Computed values

* monoclinic O2Zr, yttrium on the zirconium site, charge +1, spin 1, about C1 symmetry, nucleus: Zr with 7 O at 2.09 to 2.17 Å, 2.17 Å from the atom with the most spin: r2SCAN on HSE06 geometries (remark: a lower, rearranged state exists; the isotropic part is numerically unsure by about 3 MHz; the isotropic part lacks core polarization; in a test radical the isotropic part was over 25% off the all-electron value) isotropic hyperfine parameter a for zirconium-91 11.3 MHz